Task: estimate the PBEsol ΔSCF on r2SCAN+rVV10 geometries result for a surface Hf atom (bonded to 6 O, and to N of the adsorbate; 1.8 Å below the adsorbate-free surface's top heavy atom) beside the adsorbed product of the step O-Zr(C5H5)(NMe2)2* + H2O → O-Zr(C5H5)(NMe2)(OH)* + HNMe2 (earlier: ZrCp(NMe2)3 binds at O-H and loses NMe2 as HNMe2) on monoclinic HfO2(-111) hydroxylated to 2.3 bridged and 2.3 terminal OH groups/nm² (coverage 0.76 per nm²) (remark: its lab check passed, but had no case like this; the product may have lower forms; less sure for a transition metal in a compound).
Answer: ΔBE(Hf 4f7/2) vs. the substrate peak 0.01 eV